At the r²SCAN level, FeB2 (Pnma) (+2% equibiaxial strain in (010), other strain components zero) shows a lowest zone-center optical phonon frequency (negative if imaginary) of 232.3 cm⁻¹.
According to r²SCAN, delafossite CuInO2 (R-3m) (-1% uniaxial strain along [0001]) has a lowest zone-center optical phonon frequency (negative if imaginary) of 120.4 cm⁻¹.
At the PET-MAD-S 1.6 (machine-learned potential) level, CdZnSeTe (Pmm2) (biaxial ε∥ = +2%, (001) plane) shows a lowest zone-center optical phonon frequency (negative if imaginary) of 53.40 cm⁻¹.
According to MACE-MPA-0 (machine-learned potential), Sc2AlGaO6 (Cm) has a lowest zone-center optical phonon frequency (negative if imaginary) of 55.81 cm⁻¹.
According to RPBE, double perovskite Ba2ScNbO6 (Fm-3m) has a lowest zone-center optical phonon frequency (negative if imaginary) of 107.2 cm⁻¹.
At the PBE+D3(BJ) level, Sn3MgO4 (Amm2) (-0.8% biaxial strain in the (001) plane) shows a lowest zone-center optical phonon frequency (negative if imaginary) of 77.33 cm⁻¹ and an orientationally averaged electronic relative permittivity εr,∞ of 6.533.
At the SevenNet-l3i5 (machine-learned potential) level, CoCuAl2 (P4/mmm) (at 8 GPa) shows a lowest zone-center optical phonon frequency (negative if imaginary) of 142.4 cm⁻¹.
According to PBEsol, LiBSe2 (Cm) has a lowest zone-center optical phonon frequency (negative if imaginary) of 51.73 cm⁻¹.